{"compound": "CsMgZnBO3Br2", "space_group": "R3", "method": "LDA+U", "effective mass of electrons [m_e]": 0.41}
{"compound": "orthorhombic In₆PAs₅", "space_group": "C222, No. 21", "method": "r²SCAN", "remark": "doubtful: the gap is so narrow that the bands may be inverted", "effective mass of electrons [m_e]": 0.02}
{"compound": "monoclinic CdInGaSe₂Te₂", "space_group": "C2, No. 5", "method": "SCAN+rVV10", "effective mass of electrons [m_e]": 0.14}
{"compound": "hexagonal In₂GaAlO₆", "space_group": "P-6m2, No. 187", "method": "TASK", "effective mass of electrons [m_e]": 0.30}